DFT results

| Formula | Case | Functional | Remark | Core-level Zn 2p3/2 binding energy (from the vacuum level of the adsorbate-free surface, calibrated to one measured line) [eV] |
|---|---|---|---|---|
| hydroxylated (0001) slab of wurtzite ZnO (bridging OH: 5.6 nm⁻²) | surface Zn atom (bonded to 4 O, and to Cl of the adsorbate; 1.2 Å below the adsorbate-free surface's top heavy atom) beside reacted TaCl5 (split into Cl4Ta (on O and Zn) and Cl (on Zn)), at a coverage of 0.92/nm² | HSE06 ΔSCF on r2SCAN+rVV10 geometries | its lab check passed, but had no case like this; the slab has an unscreened polarization field; the slab's own field lowers the top's lines by roughly 0.2 eV against the substrate's; its calibration, in a metal, may not carry over; other products may be lower | 1024.38 |